Simulation summary

When Al₅N₂Sb₃ (space group No. 44) is calculated with HSE06 (remark: without LO-TO splitting), the top zone-centre optical mode is 684 cm⁻¹.
We ran PET-OMAD-S (machine-learned potential) on Hf₂ZrC₂N (space group No. 107) (remark: without LO-TO splitting) and found that its top zone-centre optical mode is 615 cm⁻¹.
When Rb₂AuBr (space group No. 166) is calculated with r²SCAN (remark: without LO-TO splitting), the top zone-centre optical mode is 90 cm⁻¹.
When PoAlGaTe₄ (space group No. 82) is calculated with r2SCAN+D4 (remark: without LO-TO splitting), the top zone-centre optical mode is 328 cm⁻¹.